Simulation summary

Task: estimate the DFT (PBE) result for CsBaBi [F-43m, no. 216].
Answer: total magnetic moment per atom 0.00 μB per atom

Q: What does DFT (PBE) give for Na2ZnS2 [Ibam, no. 72]?
A: The total magnetic moment per atom is 0.00 μB per atom.

Task: estimate the r²SCAN+rVV10 result for CsScI3 [P63/mmc, no. 194].
Answer: total magnetic moment per atom 0.00 μB per atom

Q: What does r²SCAN+rVV10 give for SrNi3O6 [Cm, no. 8]?
A: The total magnetic moment per atom is 0.00 μB per atom.